Computed values

With r2SCAN, we obtain for monoclinic Mg3Cs2F8 (C2/m) an energy separation ΔE to the next valence band of 0.04 eV.